{"formula": "Cr1 P1 S1 Se2", "sg": "#43", "xc": "GGA-PBE", "density [g/cm^3]": 4.01, "energy relative to competing phases [meV atom⁻¹]": 33, "cohesive energy per atom [eV per atom]": 3.53}
{"formula": "C1 I1 Pa1", "sg": "#12", "xc": "r2SCAN+rVV10", "density [g/cm^3]": 8.45, "energy relative to competing phases [meV atom⁻¹]": 56, "cohesive energy per atom [eV per atom]": 6.22, "Fermi-level density of states [per eV per atom]": 0.49}
{"formula": "Li2 Mn1 N3", "sg": "#36", "xc": "r2SCAN meta-GGA", "density [g/cm^3]": 2.79, "energy relative to competing phases [meV atom⁻¹]": 319, "cohesive energy per atom [eV per atom]": 3.67}
{"formula": "Cl6 Te1 Tl2", "sg": "#225", "xc": "r2SCAN meta-GGA", "density [g/cm^3]": 4.76, "energy relative to competing phases [meV atom⁻¹]": -42, "cohesive energy per atom [eV per atom]": 2.55}